First-principles data

| formula | space group | method | result |
|---|---|---|---|
| K2LiLaBr6 | No. 14 | r2SCAN+rVV10 shifted to the HSE06 gap | onset of direct absorption at 1 per μm 5.80 eV; calculated onset above band gap 0.13 eV; onset of direct absorption at 10 per μm 5.87 eV; direct absorption at 589 nm 0.00 per μm; efficiency of an ideal solar cell 0.5 μm thick by direct absorption 0.0 % |
| half-Heusler magnesium silver antimonide | - | r2SCAN+rVV10 | electrons per atom (filled shells, Ag 4d) 9.8; band centre from the Fermi level (filled shells, Ag 4d) -6.09 eV; electrons per atom (filled shells, Sb 5s) 1.8; band centre from the Fermi level (filled shells, Sb 5s) -9.97 eV; electrons per atom (filled shells, Sb 5p) 4.4; band centre from the Fermi level (filled shells, Sb 5p) -3.32 eV |